Calculated properties

| Compound | Space group | Case | lab value | Theory | Calculated energy gap [eV] |
|---|---|---|---|---|---|
| CuAl2 | I4/mcm | free-standing 0.48 nm diameter [001] nanowire, 6 atoms per repeat, as Al4Cu2 | undoped CuAl2 (CuAl2 type, I4/mcm): band gap = 0 eV (a metal, no gap) | RPBE on rescaled r²SCAN geometries | 0.03 |